Calculated properties

compound, symmetry, theory, result
Al2Au2Mg2Ca, R-3m, DFT (r2SCAN), energy of formation -0.55 eV per atom
AmLiCsO3, Cmcm, DFT (r2SCAN), "electrons per atom (filled shells, O 2p) 4.9; band centre from the Fermi level (filled shells, O 2p) -3.32 eV"
K2NpB2O6, R-3m, DFT (r2SCAN), nearest neighbours (B–O) 1.38 Å; nearest neighbours (Np–O) 2.24 Å; nearest neighbours (K–O) 2.88 Å
SnIn3Zn, P21/c, DFT (r2SCAN), "electrons per atom (filled shells, Zn 3d) 10; band centre from the Fermi level (filled shells, Zn 3d) -7.78 eV; electrons per atom (filled shells, In 5s) 1.4; band centre from the Fermi level (filled shells, In 5s) -4.89 eV; electrons per atom (filled shells, In 5p) 1.9; band centre from the Fermi level (filled shells, In 5p) -3.56 eV"